Calculated properties

## wurtzite ZnO with 4.17% Na and 4.17% B on the cation sublattice, unstressed, disorder represented by a single Zn44Na2B2O48 quasirandom cell
r2SCAN+rVV10 results
mean Bader charge of B: 2.42 e